With r2SCAN, we obtain for PtS [P6222] a bulk modulus K of 155 GPa.

With r2SCAN, we obtain for NiMn4N5 [I4/m] an E_f of -0.42 eV per atom.